Calculated properties

| Formula | Case | Functional | Remark | Result |
|---|---|---|---|---|
| a free-standing (001) film of 6 cation layers cut from brookite (Pbca) TiO2 | indexed on a 9.2 × 5.4 × 5.1 Å cell, with 5 H2O taken up on each face per 50 Å² cell | LDA on r²SCAN+rVV10 geometries | the same calculation in r2SCAN+rVV10 missed its lab check | surface energy (mean of both faces, relative to the crystal and free H2O at 0 K) -0.92 J/m2; energy change from the bare film (per H2O taken up, negative if favorable) -1.402 eV |
| free-standing (100) slab of antipolar orthorhombic (Pbca) ZrO2 with 6 cation layers | Miller indices referred to a 10.1 × 5.3 × 5.1 Å cell, 2 HCl adsorbed per 27 Å² surface cell on each side | HSE06 on r²SCAN+rVV10 geometries | not checked against measurements | surface energy (mean of both faces, relative to the crystal and free HCl at 0 K) -0.18 J/m2; energy relative to the bulk monoclinic (P21/c) phase and free HCl at 0 K 5.9 meV per cation; energy of the crystal that it was cut from relative to the bulk monoclinic (P21/c) phase 55.1 meV per cation; energy change from the bare film (per HCl taken up, negative if favorable) -1.611 eV |
| free-standing (001) slab of antipolar orthorhombic (Pbca) HfO2 with 6 cation layers | Miller indices referred to a 10.0 × 5.2 × 5.0 Å cell, 2 HF adsorbed per 52 Å² surface cell on each side | PBEsol on r²SCAN+rVV10 geometries | not checked against measurements | surface energy (mean of both faces, relative to the crystal and free HF at 0 K) 0.32 J/m2; energy relative to the bulk monoclinic (P21/c) phase and free HF at 0 K 129.2 meV per cation; energy of the crystal that it was cut from relative to the bulk monoclinic (P21/c) phase 42.3 meV per cation; energy change from the bare film (per HF taken up, negative if favorable) -2.352 eV |
| Pca2_1 Hf0.5Zr0.5O2 (100) slab in vacuum (8 cation layers) | clean slab, c as the polar axis, Hf layers alternating with Zr layers | r²SCAN+rVV10 | not checked against measurements | surface energy (mean of both faces) 1.88 J/m2; energy relative to the bulk monoclinic (P21/c) phase 413.2 meV per cation; energy of the crystal that it was cut from relative to the bulk monoclinic (P21/c) phase 38.7 meV per cation; vacuum level at the polarization's positive face minus that at its negative face -0.30 eV |